[DFT (PBEsol)] orthorhombic Zr₂ZnIn(110) surface [Pmmm], d_slab = 5.0 Å: work function = 4.50 eV
[HSE12] orthorhombic LaIr₂Al₃(110) surface [Cmcm], d_slab = 18.5 Å: work function = 3.21 eV
[DFT-LDA] Y4Sc3 [I4/mmm], (101) surface, 13.6 Å film: work function = 3.28 eV
[DFT (PBEsol)] tetragonal Pt₄PdZn₅(110) surface [P4/mmm], d_slab = 4.0 Å: work function = 4.87 eV
[HSE06 hybrid DFT] tetragonal YPdAs₂(100) surface [P4/nmm], d_slab = 12.0 Å: work function = 4.09 eV
[SG4] monoclinic Sc₅GeTe₅(100) surface [C2/m], d_slab = 12.1 Å: work function = 3.94 eV
[r2SCAN meta-GGA] VMo4GeSi2 [I4/mcm], (101) surface, 4.3 Å film: work function = 4.45 eV
[HSEsol] tetragonal V₂Pt₃(110) surface [I4/mmm], d_slab = 7.6 Å: work function = 5.02 eV
[r2SCAN meta-GGA] hexagonal MgPt₂Ga(10-10) surface [P6₃/mmc], d_slab = 11.0 Å: work function = 4.47 eV
[DFT (PBEsol)] tetragonal Au₂Sn(101) surface [I4/mmm], d_slab = 13.6 Å: work function = 4.38 eV
[vdW-DF3-opt2] tetragonal Pt₂Pd₃Cu(110) surface [P4/mmm], d_slab = 7.8 Å: work function = 5.52 eV
[HSE06 hybrid DFT] orthorhombic La₃Co(001) surface [Pnma], d_slab = 9.7 Å: work function = 2.36 eV